Computed values

We ran r²SCAN on rhombohedral Ca1 Pd8 Pt1 Sr2 in R-3m, no. 166 and found that its states at the Fermi level per eV per atom of its element (Sr 4d) is 0.13, its states at the Fermi level per eV per atom of its element (Ca 3d) is 0.13, its states at the Fermi level per eV per atom of its element (Pd 4d) is 0.83 and its states at the Fermi level per eV per atom of its element (Pt 5d) is 0.97.

We ran r2SCAN+rVV10 on orthorhombic Ca1 Cu1 Se3 Sr1 in Cmcm, no. 63 and found that its states at the Fermi level per eV per atom of its element (Sr 4d) is 0.11, its states at the Fermi level per eV per atom of its element (Ca 3d) is 0.14, its states at the Fermi level per eV per atom of its element (Cu 3d) is 0.97 and its states at the Fermi level per eV per atom of its element (Se 4p) is 0.88.